{"compound": "Ta₃Mo₃CN₃", "space_group": "No. 99", "system": "Mo-site vanadium (next to 2 N), 1 in 12", "method": "PBEsol+DMFT", "largest long-lived d-shell local moment in the paramagnetic state [μB]": 0.365, "instantaneous d-shell moment (maximum over sites) [μB]": 1.825}
{"compound": "Cu₂CdSiS₃Se", "space_group": "No. 8", "system": "As_S (site 1 of 2), 1 in 12", "method": "DFT (PBEsol)", "energy of substitution [eV]": 1.72}
{"compound": "Sc2Ir6B", "space_group": "Fm-3m", "system": "Ti substituting for Sc, 1 in 8", "method": "HSE06 hybrid DFT", "DOS within ~0.4 eV of E_F [states/eV per atom]": 0.296}
{"compound": "V3Mo2Rh", "space_group": "P4/mmm", "system": "(110) surface, 8.6 Å film", "method": "r2SCAN meta-GGA", "average nearest-neighbor distance ⟨d_NN⟩ [angstrom]": 2.527, "film thickness (nucleus to nucleus) [angstrom]": 6.435, "shortest interatomic distance [angstrom]": 2.461}